DFT results

According to B3LYP-D4/C-PCM with no outer waters, [Mn(C$_{3}$H$_{4}$N$_{2}$)(H$_{2}$O)$_{5}$]2+ (solvent: water) (octahedral, sextet, ligand bound by 1 ring N, protonated at ring N; ligand, in any protonation state: imidazole) has a bond length d(Mn–N) to the ligand's ring donor atom of 2.171 Å, a minimum Mn–O(H2O) bond distance of 2.231 Å and a longest Mn–OH2 bond length of 2.242 Å.